Calculated properties

formula	space group	case	theory	remark	result
triclinic Ba2AuN2 (barium gold nitride)	P-1	-	r²SCAN+D3(BJ)-ATM	-	density of states within about 0.4 eV of the Fermi level 0.501 states/eV per atom
orthorhombic Ti3MoSi4 (titanium molybdenum silicide)	Pmmm	tantalum-for-molybdenum substitution (Ta_Mo), 1 in 4	r2SCAN	-	density of states within about 0.4 eV of the Fermi level 0.563 states/eV per atom
monoclinic Hf2InTe4 (hafnium indium telluride)	P2/m	titanium-for-hafnium substitution (Ti_Hf) (site 1 of 2), 1 in 8	PBEsol	-	density of states within about 0.4 eV of the Fermi level 0.453 states/eV per atom
tetragonal Rb2WClBr5	I4mm	neutral vacancy on the tungsten sublattice (V_W), 36-atom cell	HSE06	doubtful: a missing or small moment may come from starting with too little spin, or none	density of states within about 0.4 eV of the Fermi level 0.423 states/eV per atom
monoclinic CaY2HfP4 (calcium yttrium hafnium phosphide)	P2/m	-	rev-vdW-DF2	-	density of states within about 0.4 eV of the Fermi level 0.165 states/eV per atom
tetragonal CaPt3Si (calcium platinum silicide)	I4mm	-	AM05	-	density of states within about 0.4 eV of the Fermi level 0.302 states/eV per atom
L10 NiPt	P4/mmm	Mo substituting for Pt, 1 in 16	r2SCAN	-	density of states within about 0.4 eV of the Fermi level 1.043 states/eV per atom; spin polarisation near the Fermi level -48.48 %; largest spin moment on one atom 0.891 μB
Cu6InGa	P-6m2	Pd substituting for Cu (site 1 of 2), 1 in 36	HISS	-	density of states within about 0.4 eV of the Fermi level 0.225 states/eV per atom
orthorhombic Ca2NbPt3Ge4 (calcium niobium platinum germanide)	C222	aluminum-for-germanium substitution (Al_Ge) (site 3 of 3), 1 in 12	r2SCAN	-	density of states within about 0.4 eV of the Fermi level 0.450 states/eV per atom
monoclinic In6N2P3Sb	Pm	neutral indium antisite on the phosphorus site (In_P) (site 1 of 3), 24-atom cell	optB88-vdW	-	density of states within about 0.4 eV of the Fermi level 0.259 states/eV per atom
monoclinic As2Te5	C2/m	neutral arsenic antisite on the tellurium site (As_Te) (2-fold site), 35-atom cell	r²SCAN+D3(BJ)	-	density of states within about 0.4 eV of the Fermi level 0.231 states/eV per atom
hexagonal Ta2IrAl3 intermetallic	P6_3/mmc	neutral vacancy on the iridium sublattice (V_Ir), 36-atom cell	HISS	-	density of states within about 0.4 eV of the Fermi level 0.422 states/eV per atom
La2Pd4Sb3As	P-4m2	neutral Sb-on-Pd antisite (site 3 of 3), 30-atom cell	HISS	-	density of states within about 0.4 eV of the Fermi level 0.333 states/eV per atom
Hf2Ti4In2C	I4/mmm	neutral In-on-Ti antisite, 36-atom cell	r2SCAN	-	density of states within about 0.4 eV of the Fermi level 0.864 states/eV per atom
cubic VMo intermetallic	Pm-3m	-	rMS-RPBEl	-	density of states within about 0.4 eV of the Fermi level 0.867 states/eV per atom
rhombohedral Mn4GaGe3 (manganese gallium germanide)	R3	neutral vacancy on the manganese sublattice (V_Mn) (next to 2 Ga, 5 Ge and 6 Mn), 32-atom cell	r2SCAN	-	density of states within about 0.4 eV of the Fermi level 0.466 states/eV per atom; spin polarisation near the Fermi level -40.18 %; net spin moment of the cell 35.42 μB; largest spin moment on one atom 2.800 μB
trigonal CoNi intermetallic	P-3m1	neutral nickel antisite on the cobalt site (Ni_Co), 36-atom cell	r2SCAN	-	density of states within about 0.4 eV of the Fermi level 0.880 states/eV per atom; spin polarisation near the Fermi level -65.97 %; net spin moment of the cell 44.27 μB; largest spin moment on one atom 1.925 μB
monoclinic Fe5Pt4Pd intermetallic	P2/m	-	HSE06	-	density of states within about 0.4 eV of the Fermi level 0.222 states/eV per atom; spin polarisation near the Fermi level -33.71 %; largest spin moment on one atom 3.661 μB
cubic TiAl3	-	tin-for-aluminum substitution (Sn_Al), 1 in 24	PBEsol	-	density of states within about 0.4 eV of the Fermi level 0.580 states/eV per atom
TiAl2	C2/m	-	HSE06	-	density of states within about 0.4 eV of the Fermi level 0.332 states/eV per atom
tetragonal Ti2Ta5 intermetallic	I4/mmm	neutral vacancy on the tantalum sublattice (V_Ta) (next to 8 Ta), 35-atom cell	PBEsol	-	density of states within about 0.4 eV of the Fermi level 1.437 states/eV per atom
tetragonal Pd5HgAs (palladium mercury arsenide)	P4/mmm	copper-for-palladium substitution (Cu_Pd) (12-fold site), 1 in 20	r2SCAN	-	density of states within about 0.4 eV of the Fermi level 0.338 states/eV per atom
La2AgAl7	P4mm	neutral La vacancy (next to 16 Al), 40-atom cell	PBEsol	-	density of states within about 0.4 eV of the Fermi level 0.345 states/eV per atom
tetragonal Ba4MgIn intermetallic	P4/mmm	neutral magnesium antisite on the barium site (Mg_Ba) (13-fold site), 24-atom cell	vdW-DF2	-	density of states within about 0.4 eV of the Fermi level 1.113 states/eV per atom